First-principles data

| crystal | symmetry | system | theory | energy relative to the unstrained cell [meV/atom] | uniaxial stress, positive in tension [GPa] |
|---|---|---|---|---|---|
| NbS2Cl2 | C2/m | -1.2% [001] uniaxial strain | MACE-MPA-0+D3(BJ) (machine-learned potential) | 0.427 | -0.537 |